Calculated properties

Crystal  Symmetry  Case  Functional  Remark  Work function [eV]
Al3PtRu4Ti2  R3m  (11-20) surface, 4.3 Å film  r2SCAN+SOC  -  4.69
SnAg4Se5  I4/m  (001) surface, 10.9 Å film  HSE06  -  5.12
In4PdPt2  -  (10-11)-cut slab, about 7 Å thick (on the ordered crystal's own axes)  WC  -  4.27
InAgZr2  P4/mmm  (110) surface, 8.8 Å film  vdW-DF-C09  -  3.62
Ga6NiCo5  -  (010)-cut slab, about 12 Å thick ({110} on the underlying cubic axes), with Rh for the outermost Co  PBEsol  -  4.77
V5Cr4  I4/mmm  (110) surface, 12.3 Å film  HSEsol  -  5.06
ZnLi2Si  F-43m  (110) surface, 4.2 Å film  optPBE-vdW  -  3.36
ZnHf2C  P63/mmc  (10-10) surface, 14.0 Å film  HISS  -  3.81
NiTi2  I4/mmm  (001) surface, 14.4 Å film  PBEsol+SOC  -  3.90
CaCoNiGe2  I-4m2  (100) surface, 7.9 Å film  r2SCAN+rVV10  -  4.23
CrNb  Pm-3m  (110) surface, 6.5 Å film  HSE06  -  4.36
V2Ti  -  (110)-cut slab, about 9 Å thick, with Hf for the outermost Ti  HSE06  -  4.57
CuAgCs2Br6  I4/mmm  (100) surface, 11.1 Å film  PBEsol  -  6.07
Cu3Ti  P63/mmc  (0001) surface, 8.3 Å film  PBEsol  -  4.55
SnNiCuAg  P21/m  (010) surface, 6.5 Å film  LDA  -  4.73
Ga2FeY8  C2/m  (110) surface, 14.3 Å film  LDA  -  3.33
AlGa2Pd4Sc  R-3m  (10-10) surface, 6.3 Å film  r2SCAN  -  3.98
Al3Fe2Ru  P4/mmm  (110) surface, 6.2 Å film  HISS  doubtful: the cells may be in different spin or electronic states, so their differences needn't come from the stated change  4.73
Ni2Pt  Cmcm  (010) surface, 11.0 Å film  PBEsol  -  5.41
CuAgSb  P4/nmm  (001) surface, 12.6 Å film  r2SCAN+SOC  -  4.55
Y5LaAs6  C2/m  (010) surface, 6.2 Å film  PBEsol  -  3.85
Zr2FeSi2  P4/mbm  (100) surface, 6.1 Å film  r2SCAN  -  3.54
half-Heusler NiTiSb  -  (110) surface, 12.5 Å film  vdW-DF-C09  -  4.13
Al2Pt4LaMg  R-3m  (11-20) surface, 10.7 Å film  TASK  -  3.75
RhTi7  Immm  (100) surface, 4.6 Å film  HSE06  -  3.48
YZn3  Pnma  (001) surface, 5.0 Å film  r2SCAN  -  3.22
Mg5Zn  P4/mmm  (110) surface, 8.9 Å film  rev-vdW-DF2  -  4.05
Sc3Ru2Co  -  (110) film, about 9 Å thick ({110} on the underlying cubic axes), with Rh for the outermost Co  BEEF-vdW  -  4.20
InGeS3  -  neutral In vacancy in a sheet, 30-atom cell  LDA  doubtful  5.38
W6Ta  I4/mmm  (100) surface, 6.3 Å film  HSE06  -  4.04
Fe5Co6Si  Immm  (001) surface, 11.8 Å film  HSE06  -  4.80
Cu3SbTe4  I-42m  (100) surface, 12.1 Å film  PBEsol  -  4.87